Simulation summary

Ge2SbTe2Se (Pm) by HSE06 (remark: doubtful: it includes the strain energy of another functional's geometry) -> energy of mixing from Ge2SbSe3 and Ge2SbTe3 in the P21/m structure 6.205 meV/atom
Ge2SbTeSe2 (Pm) by HISS+SOC (remark: doubtful: it includes the strain energy of another functional's geometry) -> energy of mixing from Ge2SbSe3 and Ge2SbTe3 in the P21/m structure 16.93 meV/atom